DFT results

Crystal, Space group, System, Functional, Work function [eV]
In4 Sb1 Te3 (1 0 0), "I4/mmm, No. 139", 15.3 Å thick, HSE06, 4.33